Calculated properties

Formula	Space group	Method	Field gradient Vzz (S) [×10²¹ V/m²]	Field gradient's asymmetry (S)	Quadrupole coupling size (S) [MHz]	Highest NQR line (S) [MHz]
HfPS	Immm	DFT-r2SCAN	-1.67	0.97	2.80	1.60